elementary step Al(CH₃)₂Cl₂* + RuCl₃* → Ru(CH₃)Cl₃* + Al(CH₃)Cl₂* on Al-terminated RuAl(100)
functional: optB88-vdW//rev-vdW-DF2
remark: this method puts whole depositions too far uphill; a bond is so stretched that an adsorbate may be little more than its pieces
energy of reaction with all species adsorbed separately: -0.44 eV